{"formula": "clean TiN(100)", "case": "reaction MoF6 → MoF5* + F* at a full inhibitor layer of acetic acid (bound by AcOH → C2H3O2* + ½ H2; 5.6 per nm²), 1.78 nm² cell, gas at 10 Pa", "xc": "transition-state theory on r²SCAN+rVV10", "remark": "not checked against measurements; each molecule is taken to wait as the bound ion; from a constrained structure, not a true saddle; the adsorbed precursor is ionized, so this holds only at about one per cell; the inhibitors move aside, over an unknown barrier; the top may be a constrained point on the way into the layer; with estimated vibrations", "log₁₀ of the Arrhenius prefactor for the surface reaction starting from the adsorbed state, in s⁻¹, at 400 °C": 10.8, "base-10 logarithm of the unimolecular rate constant from the adsorbed state in s⁻¹ at 400 °C": 1.9, "log10 of the forward turnover frequency in s⁻¹ at 400 °C, neglecting the reverse reaction": 1.8}
{"formula": "OH-covered m-HfO₂(1̄11) (terminal hydroxyls: 2.3 nm⁻², bridging hydroxyls: 2.3 nm⁻²)", "case": "reaction O-H* + MoO2Cl2 → O-MoO2Cl* + HCl at a full inhibitor layer of (dimethylamino)trimethylsilane (bound by SiMe3(NMe2) + H* → SiC3H9* + C2H7N; 3.1 per nm²), less one molecule per cell,, 1.31 nm² cell, gas at 10 Pa", "xc": "transition-state theory on ωB97M-V//r²SCAN+rVV10", "remark": "not checked against measurements; a lower path may exist; from a constrained structure, not a true saddle; the reference layer relaxed to a lower form; the top may be a constrained point on the way into the layer; with estimated vibrations", "log10 of net reaction events per site per second at 250 °C, disregarding competing reactions": -5.0, "log10 of net reaction events per site per second at 400 °C, disregarding competing reactions": -1.1, "log10 of net reaction events per site per second at 550 °C, disregarding competing reactions": 0.2}
{"formula": "amorphous SiO2 with 4.1 OH per nm²", "case": "reaction C4H7O2* + H2 → nPrCOOH + H* at a full inhibitor layer of butanoic acid (bound by nPrCOOH + OH* → C4H7O2* + H2O; 3.4 per nm²), 1.45 nm² cell", "xc": "HSE06-D3(BJ)//r²SCAN+rVV10", "remark": "r2SCAN+rVV10 missed its lab check on layers' densities and losses; one patch of a glass that a learned potential made; the slab has a lower form", "ΔEr for forming the adsorbed products from the non-interacting reactants [eV]": 0.47, "energy of the separated products relative to the separated reactants [eV]": 1.32, "byproduct desorption energy, E_des [eV]": 0.85}
{"formula": "clean W(110)", "case": "reaction Hf(MeCp)2Me(OMe) → Hf(MeCp)2(OMe)* + Me* (Hf(MeCp)2Me(OMe) = methoxo(methyl)bis(methylcyclopentadienyl)hafnium) at a full inhibitor layer of butanethiol (bound by BuSH → C4H9S* + ½ H2; 6.1 per nm²), less one molecule per cell,, 1.48 nm² cell, gas at 10 Pa", "xc": "transition-state theory on optB88-vdW//r²SCAN+rVV10", "remark": "not checked against measurements; from a constrained structure, not a true saddle; the reference layer relaxed to a lower form; with estimated vibrations", "base-10 logarithm of the unimolecular rate constant from the adsorbed state in s⁻¹ at 250 °C": -44.3}
{"formula": "clean Cu(111)", "case": "reaction HfCl4 → HfCl3* + Cl* at a full inhibitor layer of benzoic acid (bound by PhCOOH → C7H5O2* + ½ H2; 5.4 per nm²), less one molecule per cell,, 1.48 nm² cell", "xc": "rev-vdW-DF2//r²SCAN+rVV10", "remark": "not checked against measurements; the inhibitors move aside, over an unknown barrier", "ΔEr for forming the adsorbed products from the non-interacting reactants [eV]": 0.14}
{"formula": "clean Ru(0001)", "case": "reaction [C8H17S]* + Ru(tmm)(CO)3 → [C8H17S]Ru(tmm)(CO)2* + CO (Ru(tmm)(CO)3 = tricarbonyl(trimethylenemethane)ruthenium) at a full inhibitor layer of 1-octanethiol (bound by OctSH → C8H17S* + ½ H2; 5.7 per nm²), less one molecule per cell,, 1.57 nm² cell", "xc": "optB88-vdW//r²SCAN+rVV10", "remark": "not checked against measurements; the reference layer relaxed to a lower form", "energy of the separated products relative to the separated reactants [eV]": 0.64}